## Al [Fm-3m], Co on Al's site at the 1/2⟨110⟩ 60° dislocation, Burgers vector 1/2⟨110⟩, line along ⟨110⟩, glide plane (111), one defect per 8.5 Å of line
DFT (PBEsol) results
distance from Co to its nearest atom (in the bulk): 2.73 Å
Löwdin charge of Co (in the bulk): 0.52 e

## interstitial Co atom in a-SiC:H with 42% H, charge 0, mean over cells' lowest sites
DFT (r2SCAN) results
remark: this method missed its lab check; the glass is a bond-switching model
distance from Co to its nearest atom: 1.76 Å

## Ru [P63/mmc], Co on Ru's site at the basal ⟨a⟩ edge dislocation, Burgers vector 1/3⟨11-20⟩, line along ⟨1-100⟩, glide plane (0001), one defect per 9.3 Å of line
DFT (PBEsol) results
distance from Co to its nearest atom (in the bulk): 2.61 Å
Löwdin charge of Co (in the bulk): 0.36 e

## Co dissolved interstitially in a-SiCN:H with 39% H, charge +3, mean over cells' lowest sites
DFT (r2SCAN) results
remark: this method missed its lab check; the glass is a bond-switching model; charge or spin leaves the guest in some cells
distance from Co to its nearest atom: 1.72 Å

## interstitial Co atom in amorphous hydrogenated silicon nitride, a-SiN:H, containing 20 at.% H, charge -1, mean over cells' lowest sites
DFT (r2SCAN) results
remark: this method missed its lab check; the glass is a bond-switching model
distance from Co to its nearest atom: 1.48 Å

## Co_i in amorphous HfSiO4, charge 0, mean over cells' lowest sites
DFT (r2SCAN) results
remark: this method missed its lab check; a learned potential made the glass
distance from Co to its nearest atom: 1.92 Å

## Co_i in amorphous Si3N4, charge +3, mean over cells' lowest sites
DFT (r2SCAN) results
remark: this method missed its lab check; a learned potential made the glass; charge or spin leaves the guest in some cells; the guest binds to a flaw of the glass in some cells; an electronic state is unsure
distance from Co to its nearest atom: 1.93 Å

## W [Im-3m], Co on W's site at the 1/2⟨111⟩ 71° mixed dislocation, Burgers vector 1/2⟨111⟩, line along ⟨111⟩, glide plane (110), one defect per 8.2 Å of line
DFT (PBEsol) results
distance from Co to its nearest atom (at the core): 2.4 Å
Löwdin charge of Co (at the core): 0.38 e
distance of its best site from the core's centre: 1.4 Å
excess Voronoi volume of its best site in the clean core: -3.1 %